{"compound": "a 4-atom Mg cluster on 4H-SiC(0001), with one H on each top Si atom", "system": "lowest form found, unreacted with the surface", "method": "DFT (PBEsol)", "remark": "the same calculation in r2SCAN+rVV10 missed its lab check; a larger cell may hold a lower, longer shape", "energy gain per atom on clustering of isolated adatoms (positive if clustering is favourable) [eV]": 0.44, "dissociation energy for loss of one atom as an isolated adatom [eV]": 0.92, "excess energy per atom relative to the bulk metal [eV]": 1.22, "per-atom atomisation energy of the adsorbed cluster into gas-phase atoms, leaving the clean slab [eV]": 0.50, "energy required to break up into separate 2- and 2-atom clusters on the surface [eV]": 1.31}
{"compound": "Ge(110), with one F on each top Ge atom", "system": "etch step (*Ge)(*GeF)2GeF + H2O(g) → (*Ge)(*GeF)2Ge(OH) + HF(g) (H2O replacing F), 1.36 nm² cell", "method": "rev-vdW-DF2//r2SCAN+rVV10", "remark": "r2SCAN+rVV10 missed its lab check on barriers", "activation energy from the adsorbed state [eV]": 0.33, "TS energy relative to isolated reactants [eV]": -0.22, "ΔE‡_rev (from an intermediate) [eV]": 0.11, "overall energy barrier (largest increase from any state to a subsequent one, including desorption) [eV]": 0.55}
{"compound": "pristine MgO(100)", "system": "band of the Si-C stretch of CH3 bonded to Mg and Si (mixed with the symmetric Si-C stretch of CH3 bonded to Si; one mode per cell) at the reacting site after the step SiMe3(NMe2) → SiMe3* + NMe2*, simulation cell of 1.4 nm²", "method": "r2SCAN+rVV10", "remark": "the product may have lower forms", "mean bond length ⟨r⟩ of the stretching bonds [Å]": 1.908, "k∥ (Cartesian, interatomic, along the bond) [eV/Å²]": 11.6, "relative contribution of the named vibration to the band [%]": 56}
{"compound": "In2O3(001) (bixbyite, Ia-3) with an amorphous Al2O3 overlayer", "system": "In atom (bonded to 5 O at 2.08 to 2.26 Å; 2.7 Å from the defect's centre; 0.8 Å into the bixbyite In2O3 from the interface) at an O vacancy with added F (charge +1; 1.4 Å into the amorphous Al2O3 from the interface) in a stack", "method": "HSE06 hybrid DFT", "remark": "one small model of the interface", "q_IAO(In) in the ground state [e]": 1.28}